Compound & Space group & Method & avg. Bader charge (Ra) [e] & avg. Bader charge (Mn) [e] & avg. Bader charge (F) [e] \\
\hline
RaMnF$_{4}$ & Cmc2$_{1}$, #36 & r2SCAN+U & 1.78 & 1.63 & -0.85 \\